crystal; symmetry; case; theory; remark; isotropic hyperfine parameter a for ²⁷Al [MHz]; ²⁷Al dipolar hyperfine coupling b (A∥ = a_iso + 2b) [MHz]
2H-aluminum nitride; -; complex of an Y atom occupying an Al lattice site and a B atom occupying an Al lattice site, charge +1, spin 1/2, about Cs symmetry, nucleus: Al with 4 N at 1.85 to 1.91 Å, 1.91 Å from the atom with the most spin, mean of 2 alike; PBEsol on HSE06 geometries; the isotropic part lacks core polarization; -21.5; 1.04
theta-Al2O3; C2/m; vacancy of O next to a vacancy of O, charge +1, spin 1/2, on the O site with 3 Al at a mean 1.83 Å and the O site with 3 Al at a mean 1.79 Å, about C1 symmetry, nucleus: Al with 3 O at 1.77 to 1.82 Å, 2.62 Å from the atom with the most spin; PBEsol on HSE06 geometries; "this charge is never the stable one; the isotropic part lacks core polarization"; 132; 7.60